Simulation summary

(100)-oriented AgAl2CuSe4 surface in I-42m, film thickness 8.4 Å by MS0 => calculated E_g^dir 1.000 eV
MnNi2Zn in Fm-3m by HSE06 => DOS near E_F (about ±0.2 eV) 0.184 states/eV per atom, electron spin polarization in an energy window around E_F 28.55 %, largest atomic spin magnetic moment 3.987 μB
AlO4VZn in Imma by HSE06 => largest atomic spin magnetic moment 1.655 μB
As3Ga2In4P3 in P-4m2 by r2SCAN => unit cell dimension a 4.134 Å, unit-cell parameter c 17.64 Å
AlCr in Pnma by PBEsol (remark: doubtful) => net magnetization 0.00 μ_B/atom
ScPdP in P-62m, (10-10) surface, 11.3 Å film by r2SCAN+SOC => work function φ 2.89 eV
CdHg3Te7Zn3 in R3m, neutral Hg antisite on the Zn site (HgZn) (site 2 of 3), 42-site supercell by HSE06 => average outward movement of the atoms coordinating the defect site 0.135 Å, maximum change in position of a host atom 0.158 Å
(11-20)-oriented AlGa2Ni4Y surface in R-3m, film thickness 10.0 Å by PET-OMat-S (machine-learned potential) => E_surf 1.47 J/m2